1. C [Fd-3m], Mg on C's site next to a vacancy of C, charge -1, spin 3/2, about C2h symmetry: PBEsol on HSE06 geometries (remark: the ground state is unsure; not a gapped ground state in this method) net spin magnetization summed over all C sites 2.87 electrons, net spin magnetization summed over all Mg sites 0.13 electrons